Computed values

At the PET-OMat-S (machine-learned potential) level, CsGeCl3 in P2_1/m shows a cell volume per atom of 38.0 Å³/atom. At the GGA-PBEsol level, NbTaP2 in Cm shows a lattice constant a of 15.05 Å, a b of 3.312 Å, a c of 9.952 Å and a lattice parameter β (conventional cell) of 131.4 °. According to TPSS, a W atom occupying a Ti lattice site in TiN (1 in 16) has a density of states within about 0.4 eV of the Fermi energy of 0.415 states/eV per atom. At the PET-MAD-S 1.6 (machine-learned potential) level, Ge2SiN4 in P2_1/m shows a cell volume per atom of 11.6 Å³/atom. At the GGA-PBEsol level, neutral antisite Ge on the Si sublattice (next to 2 C) in Si4C3Ge in Pmm2 (32-atom cell, from the pure elements) shows an E_form of 0.48 eV. According to GGA-PBE, the (001) surface of Nb3Mo4 in C2/m (7.1 Å film) has a density of states within about 0.2 eV of the Fermi energy of 1.052 states/eV per atom. At the GGA-PBE level, 4H-SiC shows a lattice constant a of 3.099 Å, a c of 10.15 Å, a ρ of 3.157 g cm⁻³, a mean nearest-neighbour distance of 1.897 Å and a minimum pair distance r_min (H atoms omitted) of 1.896 Å. Measurements on it find a = 3.081, c = 10.085 Å (4H) and a density of 3.2 g/cm³ (4-layer polytype, ceramic, sintered, mixed 4H/6H, powder with 1.69 wt% O). At the r2SCAN meta-GGA level, a (100) film of NbMnGe4 (about 8 Å thick ({001} on the underlying tetragonal axes), with Pb for the outermost Ge) shows a magnetic moment per atom of 0.48 μB per atom. According to PBE+D3(BJ), a Cl atom occupying a S lattice site in WTaSSe3 in P3m1 (1 in 4) has a substitution energy of -0.40 eV. According to GGA-PBEsol, rutile ZnF2(110) surface (13.3 Å film) has an E_vac − E_VBM of 8.19 eV. According to PET-OMat-S (machine-learned potential), TaTiSi4(110) surface in F222 (8.3 Å film) has a surface energy of 2.32 J/m2. At the r2SCAN meta-GGA level, a Rb atom occupying a K lattice site (site 2 of 2) in MoK2O4 in P-1 (1 in 8) shows a lattice constant a of 6.072 Å, a b of 6.917 Å, a c of 7.602 Å, a mean dopant-site bond length (CN = 6) of 2.894 Å and a ΔV_atom/V_atom of 1.607 %. At the PBE+D3(BJ) level, a sheet of Mo2ReS6 in Cm (1 layer) shows a density of states within about 0.2 eV of the Fermi energy of 0.497 states/eV per atom. At the GGA-PBE level, ZnMg2O3(010) surface in Immm (4.3 Å film) shows a surface energy of 0.78 J/m2. According to GGA-PBEsol, a sheet of WTe2 has a calculated energy band gap of 1.20 eV. At the PBE0+D4 level, a Ga atom occupying an Al lattice site (site 2 of 3) in Al3InO6 in R3 (1 in 12) shows a calculated largest energy gap near the Fermi level of 5.787 eV and a calculated highest occupied to lowest unoccupied eigenvalue gap of 5.787 eV.